Calculated properties

## ZnO, Zn-vacancy-assisted migration of Zn-site Be, path: the lowest for long-range travel, charge -2
r²SCAN results
remark: not checked against measurements
migration energy: 1.66 eV

## cubic Ni$_{3}$Si (Pm$\bar{3}$m, #221), Ir diffusion via vacancies, substituting for Ni, as a complex with a vacant Ni site
r²SCAN results
remark: not checked against measurements; activation energies built on it missed their lab check
3D migration barrier: 1.45 eV
peak energy of the highest impurity–vacancy exchange step, measured from the most strongly bound impurity–vacancy pair: 1.45 eV

## diffusion of the interstitial H along the coincidence interface of Si-terminated CoSi2(111) with bcc Ta(110), 5:8 coincidence cell, rotation angle 24.7°, Ta strained by 0.5% and -1.5%
r²SCAN results
remark: this method missed its lab check; an idealized interface; the defect probably lies lower away from the interface
migration activation energy E$_{a}$,m parallel to [$\bar{1}$01]: 0.29 eV
migration activation energy E$_{a}$,m parallel to [1$\bar{2}$1]: 0.29 eV
excess migration barrier over bulk for the easiest direction: 0.08 eV
migration barrier in the easiest direction minus the bulk's, plus the segregation energy: -0.97 eV

## orthorhombic TiSi (Pnma, #62), Ru diffusing interstitially, setting with b shortest and a longest
r²SCAN results
remark: not checked against measurements
energy barrier for migration parallel to [010]: 1.24 eV
3D migration barrier: 1.63 eV
dissolution energy of Ru at the rate-limiting saddle point (reference: bulk ruthenium): 4.66 eV

## CuAu-I ordered InGaAs2 (P-4m2), Br migration by the interstitial mechanism, an ordered alloy, path: the lowest for long-range travel within one plane, charge +1
GGA-PBEsol results
remark: not checked against measurements
migration energy: 1.14 eV

## cubic AlMo$_{3}$ (Pm$\bar{3}$n, #223), Sn diffusion via vacancies, substituting for Mo, as a complex with a vacant Mo site
RPBE on r2SCAN geometries results
remark: not checked against measurements; an upper bound; activation energies built on it missed their lab check
energy barrier for migration parallel to [010]: 3.83 eV
upper bound on the barrier to 3D long-range migration, E$_{m}$: 4.03 eV
peak energy of the highest impurity–vacancy exchange step, measured from the most strongly bound impurity–vacancy pair: 2.38 eV

## cubic CaF$_{2}$, Si diffusing interstitially, path: the lowest for long-range travel, charge 0
HSE results
remark: not checked against measurements
migration energy: 0.41 eV

## hexagonal HfB$_{2}$ (P6/mmm, #191), Zn diffusion via vacancies, substituting for Hf, as a complex with a vacant Hf site
optB86b-vdW on r2SCAN geometries results
remark: not checked against measurements; an upper bound; activation energies built on it missed their lab check
migration barrier within the (001) plane: 4.83 eV
upper bound on the barrier to 3D long-range migration, E$_{m}$: 8.86 eV
peak energy of the highest impurity–vacancy exchange step, measured from the most strongly bound impurity–vacancy pair: 0.05 eV